First-principles data

At the HSE06 ΔSCF on r2SCAN+rVV10 geometries level, a surface Hf atom (bonded to 6 O and H, and to Si of the adsorbate; 0.8 Å below the adsorbate-free surface's top heavy atom) beside reacted Si2H6 (split into SiH3 (on O) and SiH3 (on Hf)) on bare monoclinic HfO2(-111) (coverage 0.76 per nm²) (remark: its lab check passed, but had no case like this; other products may be lower; less sure for a transition metal in a compound) shows a hafnium 4f7/2 core-electron binding energy shift (ΔCEBE) from the same level in the substrate of -0.16 eV.